Simulation summary

At the PBEsol level, NbTiCl₆ (Fm3̄m, no. 225) (pressurized to 2 GPa) shows a D(E) averaged from about 0.2 eV below to about 0.2 eV above E_F of 0.567 states/eV per atom.